{"formula": "RuSi2", "sg": "Cmce", "xc": "r2SCAN shifted to the HSE06 gap", "calculated onset–gap separation (E_onset − E_gap) [eV]": 0.60, "direct optical absorption onset E_onset at 10 μm⁻¹ [eV]": 1.95, "absorption coefficient at 589 nm from direct transitions [per μm]": 16, "photovoltaic efficiency limit of a 0.5 μm film from direct optical transitions [%]": 17.5}
{"formula": "Cs2HgGeTe4", "sg": "I-42m", "xc": "r2SCAN+rVV10 shifted to the HSE06 gap", "calculated onset–gap separation (E_onset − E_gap) [eV]": 0.61, "direct optical absorption onset E_onset at 10 μm⁻¹ [eV]": 2.18, "absorption coefficient at 589 nm from direct transitions [per μm]": 7.7, "photovoltaic efficiency limit of a 0.5 μm film from direct optical transitions [%]": 17.3}
{"formula": "NaTl3Np2Te6", "sg": "C2/m", "xc": "r2SCAN+rVV10 shifted to the HSE06 gap", "calculated onset–gap separation (E_onset − E_gap) [eV]": 0.23, "direct optical absorption onset E_onset at 10 μm⁻¹ [eV]": 1.55, "absorption coefficient at 589 nm from direct transitions [per μm]": 20, "photovoltaic efficiency limit of a 0.5 μm film from direct optical transitions [%]": 26.0}
{"formula": "YScO2Te", "sg": "P21/m", "xc": "r2SCAN shifted to the HSE06 gap", "calculated onset–gap separation (E_onset − E_gap) [eV]": 1.07, "direct optical absorption onset E_onset at 10 μm⁻¹ [eV]": 3.70, "absorption coefficient at 589 nm from direct transitions [per μm]": 0.00, "photovoltaic efficiency limit of a 0.5 μm film from direct optical transitions [%]": 2.2}
{"formula": "Rb2PbO3", "sg": "Pnma", "xc": "r2SCAN shifted to the HSE06 gap", "calculated onset–gap separation (E_onset − E_gap) [eV]": 0.06, "direct optical absorption onset E_onset at 10 μm⁻¹ [eV]": 3.41, "absorption coefficient at 589 nm from direct transitions [per μm]": 0.00, "photovoltaic efficiency limit of a 0.5 μm film from direct optical transitions [%]": 6.8}
{"formula": "LiMnBr4", "sg": "P-1", "xc": "r2SCAN+U+rVV10 shifted to the HSE06 gap", "calculated onset–gap separation (E_onset − E_gap) [eV]": 0.14, "direct optical absorption onset E_onset at 10 μm⁻¹ [eV]": 1.78, "absorption coefficient at 589 nm from direct transitions [per μm]": 23, "photovoltaic efficiency limit of a 0.5 μm film from direct optical transitions [%]": 26.9}
{"formula": "Na3Th2NpN6", "sg": "C2/m", "xc": "r2SCAN shifted to the HSE06 gap", "calculated onset–gap separation (E_onset − E_gap) [eV]": 0.48, "direct optical absorption onset E_onset at 10 μm⁻¹ [eV]": 3.01, "absorption coefficient at 589 nm from direct transitions [per μm]": 0.00, "photovoltaic efficiency limit of a 0.5 μm film from direct optical transitions [%]": 9.5}
{"formula": "HgMnS2", "sg": "R-3m", "xc": "r2SCAN shifted to the HSE06 gap", "calculated onset–gap separation (E_onset − E_gap) [eV]": 0.63, "direct optical absorption onset E_onset at 10 μm⁻¹ [eV]": 1.10, "absorption coefficient at 589 nm from direct transitions [per μm]": 58, "photovoltaic efficiency limit of a 0.5 μm film from direct optical transitions [%]": 0.4}